{"compound": "clean Cu(111) single-crystal surface", "system": "ordered monolayer of the carboxylic acid C7HF5O2 (R-COOH → RCOO* + ½ H2, R = pentafluorophenyl), packing density 3.64 molecules/nm², 2 per supercell", "method": "optB88-vdW on rev-vdW-DF2 geometries", "remark": "not checked against measurements; noisy by about 0.05 eV", "φ (uncoated substrate) [eV]": 5.06}